{"formula": "ScNbN2", "sg": "P63/mmc, #194", "xc": "PBE", "density [g/cc]": 6.33, "E_compound − E_competing phases [meV per atom]": -124, "atomisation energy per atom [eV/atom]": 7.06, "D(EF) [per eV per atom]": 0.00}
{"formula": "La2Rh3IrSi4", "sg": "Ibam, #72", "xc": "PBEsol", "density [g/cc]": 8.62, "D(EF) [per eV per atom]": 0.52}
{"formula": "Ba3GaS4Cl", "sg": "Pnma, #62", "xc": "r2SCAN+rVV10", "density [g/cc]": 4.34, "E_compound − E_competing phases [meV per atom]": -32, "atomisation energy per atom [eV/atom]": 4.79}
{"formula": "NiRe2O8 (nickel perrhenate)", "sg": "C2/m, #12", "xc": "r2SCAN+rVV10", "density [g/cc]": 5.95, "E_compound − E_competing phases [meV per atom]": -89}
{"formula": "TiCuSi", "sg": "P4/nmm, #129", "xc": "PBE", "density [g/cc]": 5.52, "atomisation energy per atom [eV/atom]": 4.99, "D(EF) [per eV per atom]": 0.46}
{"formula": "BaFeO3", "sg": "P63mc, #186", "xc": "r2SCAN", "density [g/cc]": 6.19, "atomisation energy per atom [eV/atom]": 5.28, "measured": "BaFeO3 (perovskite type): density = 6.303 g/cm³ (X-ray cell volume)"}
{"formula": "NaLi2Pt2Zn3", "sg": "R3m", "xc": "r2SCAN", "density [g/cc]": 8.85, "E_compound − E_competing phases [meV per atom]": 59, "atomisation energy per atom [eV/atom]": 2.97, "D(EF) [per eV per atom]": 0.33}
{"formula": "RbSb4F13", "sg": "I4/m, #87", "xc": "r2SCAN+D3", "density [g/cc]": 4.68, "E_compound − E_competing phases [meV per atom]": 72}
{"formula": "KCrO2", "sg": "R-3m", "xc": "PBE", "density [g/cc]": 4.17, "E_compound − E_competing phases [meV per atom]": 26, "atomisation energy per atom [eV/atom]": 4.57}
{"formula": "Ti5Ge2C3", "sg": "R-3m, #166", "xc": "PBE", "density [g/cc]": 5.45, "E_compound − E_competing phases [meV per atom]": -2, "atomisation energy per atom [eV/atom]": 6.59, "D(EF) [per eV per atom]": 0.30}
{"formula": "MgV2O5", "sg": "Cmcm, #63", "xc": "r2SCAN+U", "density [g/cc]": 3.39, "E_compound − E_competing phases [meV per atom]": 20}
{"formula": "HfRhGe", "sg": "P-62m, #189", "xc": "PBEsol", "density [g/cc]": 12.22, "D(EF) [per eV per atom]": 0.69}